Computed values

the N_O defect in amorphous InGaZnO4 with a low mass density of 4.75 g cm⁻³ (oxygen site, original nearest neighbors: Ga 1.83 Å, Zn 2.00 Å, In 2.06 Å) was studied in HSE06 (relaxed in HSE06) (remark: a learned potential made the glass; not checked against measurements, and a related check on crystals missed; one site in one model), where its energy of reaction of ½N2 with the oxygen vacancy of charge 0 to give a filled site of charge -1 (Fermi level at the bottom of the conduction band, negative if energetically favourable) equals 0.08 eV and its energy of reaction of ½N2 with the oxygen vacancy of charge +2 to give a filled site of charge -1 (Fermi level at the bottom of the conduction band, negative if energetically favourable) equals -0.78 eV.